First-principles data

r2SCAN ΔSCF on r2SCAN+rVV10 geometries predicts that an O atom (bonded to P, and to Cu of the surface) of intact adsorbed POCl3 on adsorbate-free Cu (111) facet (surface concentration Γ = 1.14 nm⁻²) (remark: its lab check passed, but had no case like this; at best metastable, as a reacted form is lower) has an O 1s binding energy (referenced to the Fermi level, calibrated to one measured line) of 532.00 eV.